Computed values

* orthorhombic sodium beryllium silicide (Na2BeSi3) (Pmma, orthorhombic): r2SCAN+rVV10 bulk modulus 47 GPa
* orthorhombic Na-Ba-Tl-Bi compound NaBa4TlBi4 (I222, orthorhombic): r2SCAN+rVV10 formation energy per atom -0.91 eV/atom
* tetragonal Sr2CoB2O7 (P-421m, tetragonal): DFT (r2SCAN) highest magnetic moment on any atom 2.96 Bohr magnetons, volume magnetization μ0M 0.00 T, energy gain of the FM state over the most stable alternative spin configuration -34 meV per magnetic atom
* LiBF4 (Cc): DFT (r2SCAN) computed V(dE_g/dV) -2.09 eV, pressure coefficient of the energy gap (dE_g/dp) 433.5 meV per GPa, computed change in the minimum direct gap per unit volumetric strain -2.25 eV
* rhombohedral cesium rubidium oxide (CsRbO) (R-3m, rhombohedral): vdW-DF3-opt2 computed electronic band gap of an unsupported layer 0.32 eV
* monoclinic copper sesquioxide (Cu2O3) (P21/m, monoclinic): r2SCAN+rVV10 bulk modulus 97 GPa
* rhombohedral europium bismuth arsenide (Eu2BiAs) (R-3m, rhombohedral): DFT (r2SCAN) highest magnetic moment on any atom 6.66 Bohr magnetons, volume magnetization μ0M 0.00 T, magnitude of the spin polarisation of the Fermi-level density of states 0.0 %, energy gain of the FM state over the most stable alternative spin configuration -21 meV per magnetic atom
* Y5Pb4 (I4/m): a learned potential, on a structure that the potential relaxed and DFT didn't equilibrium volume V0 from ML force field relaxation only (no DFT relaxation) 34.54 Å^3/atom, E_f (MLIP energy and geometry, not DFT-relaxed) -0.419 eV/atom, MLIP energy above competing phases (MLIP-relaxed structure, no DFT relaxation) 319 meV/atom; vs expt.: Y5Pb4 (Pnma): formation enthalpy = -542.3 kJ/mol (direct isoperibol calorimetry)
* hexagonal Ti-Ni-Al compound TiNi6Al (P-6m2, hexagonal): DFT (r2SCAN) total magnetic moment per atom 0.00 μB per atom
* monoclinic rubidium chromium tin oxide (RbCrSnO4) (Pm, monoclinic): r2SCAN+U mean atomic volume 15.6 Å^3/atom
* tetragonal hafnium(IV) oxide (HfO2) (I41/acd, tetragonal): r2SCANh formation energy per atom -3.76 eV/atom; vs expt.: HfO2 (phase not stated): formation enthalpy = -1145.5 kJ/mol
* tetragonal scandium zirconium germanide (Sc2ZrGe2) (P4/mbm, tetragonal): DFT (r2SCAN) total magnetic moment per atom 0.00 μB per atom
* triclinic mercury platinum iodide (HgPt2I6) (P-1, triclinic): hybrid DFT (HSE06) computed bandgap 1.83 eV
* Ti4WOsPd2 (P4/mmm): DFT (PBE) formation energy per atom -0.48 eV/atom
* cubic sodium calcium antimonide (NaCaSb) (F-43m, cubic): hybrid DFT (HSE06) computed bandgap 2.20 eV
* rhombohedral BeBON (R3m, rhombohedral): DFT (r2SCAN) mass density 3.26 g/cm^3, energy relative to competing phases 150 meV/atom, energy of cohesion 6.43 eV/atom